{"formula": "a-SiO2 (4.1 OH/nm²)", "case": "HfCl4 adsorbed, cell footprint 1.45 nm²", "xc": "transition-state theory on r²SCAN+rVV10", "remark": "not checked against measurements; one patch of a glass that a learned potential made; the slab has a lower form", "Arrhenius parameter Ea of molecular desorption at 250 °C [eV]": 1.21, "log10 A (s⁻¹), molecular desorption, 250 °C": 17.4, "base-10 logarithm of the rate constant for desorption of the intact molecule in s⁻¹ at 150 °C": 3.0, "base-10 logarithm of the rate constant for desorption of the intact molecule in s⁻¹ at 250 °C": 5.7, "base-10 logarithm of the rate constant for desorption of the intact molecule in s⁻¹ at 350 °C": 7.6, "base-10 logarithm of the rate constant for desorption of the intact molecule in s⁻¹ at 450 °C": 8.9}
{"formula": "a-InGaZnO4 (6.9 OH/nm²)", "case": "Ta atom (in Cl4Ta; bonded to 4 Cl, and to 2 O of the surface) of reacted TaCl5 (split into Cl4Ta (on In and O) and Cl (on Ga)), surface coverage 0.86 nm⁻²", "xc": "PBEsol ΔSCF on r²SCAN+rVV10 geometries", "remark": "not checked against measurements; one small patch, and a learned potential made the glass; the surface is metastable, as it has a lower form; other products may be lower; less sure for a transition metal in a compound", "Ta 4f7/2 chemical shift referenced to the tantalum atom bonded to 5 Cl in the free TaCl5 molecule [eV]": -2.58}